First-principles data

B3LYP-D4/C-PCM run on first transition state in the aqueous cleavage of the Si-Si bond of SiF-Si at a corner of a ten-atom cage cut from silicon and capped with H, as on a (111) face (a cluster model of silicon) by OH⁻, 3 further explicit waters, etchant at 1 mol/L, associative path; at this point: Si-O forms finished: Si–Si distance to the leaving group = 2.345 angstrom, magnitude of the unstable-mode frequency = 56 cm-1, length of the forming Si–O bond = 3.028 angstrom, angle between the incoming and leaving groups at the reaction center = 78 °
HSE06 on r2SCAN geometries run on glassy InGaZnO4, O atom (bonded to 2 In, 1 Ga and 1 Zn; 2.67 Å from the defect) at interstitial H (charge -1; as H on metal; nearest metals Zn at 1.6 Å, In at 1.9 Å, Zn at 2.6 Å, Ga at 3.0 Å and In at 3.3 Å) (remark: such values missed their lab check; a learned potential made the glass; usually not the lowest form at this charge) finished: ¹⁷O quadrupole coupling constant (C_Q) = -2.60 MHz